r²SCAN+rVV10 predicts that TiTaCr4 (F-43m, no. 216) ((110)-plane biaxial strain: +2%, cell clamped out of plane) has a mean density of states in a window of roughly ±0.2 eV centred on E_F of 0.575 states/eV per atom, a strain energy E_s of 17.37 meV/atom and a mean biaxial stress (tension positive) of 9.976 GPa.
MACE-MPA-0 (machine-learned potential) gives Ti3Ni2Ga (P4/mmm) a wavenumber of the lowest-lying optical phonon at the Brillouin zone centre (negative if imaginary) of 74.30 cm-1.
LDA predicts that N (nitrogen) (C222_1, no. 20) (remark: doubtful: the cell isn't fully relaxed) has a cell volume per atom of 15.0 Å^3/atom.
r²SCAN predicts that Hf2V3Mn (R-3m, no. 166) has a wavenumber of the lowest-lying optical phonon at the Brillouin zone centre (negative if imaginary) of 144.8 cm-1.
HSE06 predicts that HgCd3S2Te2 (P3m1, no. 156) has a computed minimum direct band gap of 0.512 eV and a hole effective mass (harmonic mean over directions) of 0.205 mₑ.
HSE06 predicts that Ru3CuAl4 (P4/mmm, no. 123) has a mean density of states in a window of roughly ±0.2 eV centred on E_F of 0.248 states/eV per atom.
r²SCAN predicts that Mg2Pb2PAs3 (C2) has a ΔH_f of -0.26 eV/atom.
MS-PBEl gives Ni3PdZn8 (Pm-3m) a cell volume per atom of 15.3 Å^3/atom.
PBEsol gives In2AlGaSe4 (I-42m, no. 121) a compression modulus of 34 GPa.
PET-OMat-S (machine-learned potential) gives CsYIn2I4Br2 (P1, no. 1) a cell volume per atom of 48.7 Å^3/atom.
r²SCAN predicts that CuInSn (Ima2) has a cell volume per atom of 20.0 Å^3/atom.
PET-MAD-S 1.6+D3(BJ) (machine-learned potential) predicts that FrLiHgS2 (I-4m2, no. 119) (+2.25% shear deformation between [110] and [001]) has a strain energy E_s of 0.660 meV/atom and a shear stress τ of 0.372 GPa.
PBEsol predicts that MgSc2Hf (P4/mmm) has a compression modulus of 62 GPa.
HSE06 gives Zr3Ti3Ge2P (P-62m, no. 189) a ΔH_f of -1.06 eV/atom.
HSE06 gives Zn2Sn2P3Sb (C2) a computed band gap of 1.05 eV.
RPA@r²SCAN predicts that Nb2Al (I4/mmm, no. 139) has a ΔH_f of -0.19 eV/atom.